Computed values

Task: estimate the GGA-PBEsol result for Cs3SO4Cl (P-43m).
Answer: lowest optical-branch frequency at the BZ center (negative for an imaginary mode) -26.37 1/cm, mean high-frequency relative permittivity 2.411, directionally averaged long-wavelength refractive index 1.553 and birefringence n_∥ − n_⊥ relative to the optic axis 0.000

Q: What does r2SCAN-L give for RbK5P2 (P3m1)?
A: The formation enthalpy is -0.30 eV atom⁻¹.